CuRh3 [C2/m] / r²SCAN / calculated Eg: 0.0 eV
MoAgTlO4 [P2_1/m] / r²SCAN / formation energy per atom: -1.4 eV atom⁻¹
Ag5SF4 [I4/m] / r²SCAN / plasma energy: 1.90 eV / RMS Fermi velocity: 2.05 ×10⁵ m/s / resistivity–mean free path product (ρλ): 29.4 ×10⁻¹⁶ Ω m² / minimum unscreened plasma frequency: 1.14 eV / largest principal plasma frequency: 2.87 eV / figure of merit ρλ along the optimal transport axis: 13.3 ×10⁻¹⁶ Ω m²
CrSr3N4 [Pnma] / r2SCAN with spin–orbit coupling / spin splitting ΔEVB: 0.00 meV / valence-band spin-splitting constant: 0.00 eV Å / conduction-band spin splitting: 0.00 meV / CB spin-splitting coefficient α: 0.00 eV Å
RhAsCl2 [P3m1] / r2SCAN+rVV10 / energy spacing of the two uppermost valence bands: 0.04 eV
AlGaZr2Mg2 [P-6m2] / r²SCAN / Zr 4d projected DOS at the Fermi level (states/eV per Zr atom): 0.72 / Ga 4s projected DOS at the Fermi level (states/eV per Ga atom): 0.003 / Ga 4p projected DOS at the Fermi level (states/eV per Ga atom): 0.075 / Al 3p projected DOS at the Fermi level (states/eV per Al atom): 0.062
Ba6RhP2Cl3 [C2/m] / r2SCAN+rVV10 / formation energy per atom: -1.8 eV atom⁻¹
aluminate sodalite Al6Sr4O12Se / HSE / calculated minimum direct energy gap: 4.12 eV / calculated electronic band gap Eg with SOC included: 4.03 eV